Computed values

When the etch step (*Si)2(*SiH)SiH + F2(g) → (*Si)(*SiH)SiHF + *SiF (F2 breaking the Si-Si back bond) on (2×1) Si(100) with H on every dimer atom, one each (1.18 nm² cell) is calculated with ωB97M-V//r2SCAN+rVV10 (remark: not checked against measurements), the energy of reaction, separated reactants to product is -7.04 eV and the product energy relative to the isolated reactants, at the most favourable site found is -7.14 eV. We ran LDA on oxygen-deficient HfO2 in the antipolar Pbca phase, with 6.25% of oxygen sites empty and no charge compensation (stress-free, Hf32O60 cell) (remark: not checked against measurements) and found that its minimum pseudocubic lattice parameter is 4.940 angstrom, its length of the middle pseudocubic axis is 4.954 angstrom and its largest pseudocubic lattice parameter is 5.184 angstrom. When the reaction Si-O + HF → Si-F + H-O of one molecule with one Si-O bond in amorphous organosilicate dielectric (SiCOH) with a CH2 bridge fraction of 0.25 (model composition Si32C16O48H32) (at the bond with the lowest transition state found) is calculated with r2SCAN+rVV10 (remark: barely checked against measurements; the glass is a bond-switching model; probably about 0.2 eV too low, to judge by coupled cluster on molecules), the activation energy E_a from the lowest-energy pre-reaction state at the bond is 0.87 eV. When an O atom (bonded to 1 In, 1 Ga and 2 Zn; 3.69 Å from the defect) at interstitial H (charge -1; as H on metal; nearest metals Zn at 1.8 Å, In at 2.0 Å, Zn at 2.1 Å, Ga at 3.1 Å and Ga at 3.4 Å) in a-InGaZnO4 (cooling rate 3 K/ps) is calculated with r2SCAN (remark: not checked against measurements; a learned potential made the glass; usually not the lowest form at this charge; includes a lasting rearrangement of the glass; without the cell's charged background, about 0.2 eV higher per unit of positive charge; with the core hole its sign may differ), the initial-state O 1s core-level binding energy shift relative to the O average in the defect-free film is 0.19 eV and the initial-state ΔBE(O 1s) vs. the same atom without the defect is -0.01 eV. When a H interstitial defect adjacent to a Cd atom occupying a Ga lattice site in wurtzite GaN (P63mc) (charge 0, Cs symmetry) is calculated with HSE06 at r2SCAN's lattice, the bond length r(H–N) in the defect centre is 1.025 angstrom and the H...N separation between the hydrogen of the defect and the closest acceptor it points towards is 2.194 angstrom. We ran RPBE//r2SCAN+rVV10 on the etch step *WO2 + *F → WO2F(g) (the W is an adatom, and takes F from the terrace) on W(110) with 3.5 F per nm² on its terrace (1.13 nm² cell) (remark: not checked against measurements; the open-shell product is less sure) and found that its reaction energy including product desorption is 3.52 eV and its E_des of the gaseous product is 3.80 eV. We ran r2SCAN on an interstitial H atom near the interface of a HfO2 layer on Si(001) (0.9 Å into the Si from interface 1, the upper (001) face of Si against HfO2, bonded to 1 O at charge +1, bonded to 1 Si at charge -1, Fermi level at the VBM of Si, against H2 molecules) (remark: one site in one model; not checked against measurements) and found that its formation energy of the defect with charge q = 0 is 1.41 eV and its formation energy of the defect with charge q = -1 is 1.01 eV. We ran r2SCAN+rVV10 on charge-compensated Al-doped tetragonal Hf0.5Zr0.5O2 (P42/nmc) with Al on 6.25% of cation sites and vacancies on 1.56% of O sites (clamped to the polar phase's (001) plane at +1% biaxial strain, in its own lowest orientation, one quasi-random Hf15Zr15Al2O63 cell) (remark: not checked against measurements; the tetragonal cell is distorted, and is tetragonal only on average) and found that its average high-frequency dielectric constant ε_∞ is 4.71. When a C interstitial defect in monoclinic HfO2 (P21/c) (net spin 1 μB at charge -3 and 0 μB at charge -4, in a metastable form at charge -4) is calculated with HISS (remark: one charge is never the lowest (negative U); the same atoms are lower as another defect; such barriers missed their lab check, and real ones can be far lower), the electron capture barrier E_b (classical, CCD, initial charge state q = -3) is 0.00 eV and the ΔE_b for e⁻ capture (Marcus), initial charge state -3 is 0.00 eV. We ran transition-state theory on optB88-vdW//r2SCAN+rVV10 on WF6 adsorbed on a full inhibitor layer of (dimethylamino)trimethylsilane (bound by SiMe3(NMe2) + H* → SiC3H9* + C2H7N; 2.8 per nm²) on amorphous SiO2 with 4.1 OH per nm² (1.45 nm² cell) (remark: not checked against measurements; one patch of a glass that a learned potential made; the slab has a lower form; with estimated vibrations) and found that its log10 of the rate constant for non-dissociative desorption in s⁻¹ at 250 °C is 12.7. We ran B2GP-PLYP-D3(BJ)//ωB97X-D3(BJ) on the gas-phase dissociative electron attachment e⁻ + Rh(hfac)(CO) → Rh(hfac)⁻ + CO (hfac: hexafluoroacetylacetonato) (remark: not checked against measurements) and found that its thermodynamic threshold energy at 0 K is 0.83 eV. We ran DLPNO-CCSD(T)/CBS//B3LYP-D4 plus ωB97M-V/SMD solvation on the aqueous reaction H2O2 + [Si(OH)(BH3)(SiH3)2]⁻ → H2O + [Si(OH)(BH3)(SiH3)(OSiH3)]⁻ (undissociated molecules at 1 mol/L in pure water, no explicit solvent) (remark: checked against only a few measurements) and found that its ΔG of reaction (25 °C) is -530.2 kJ/mol.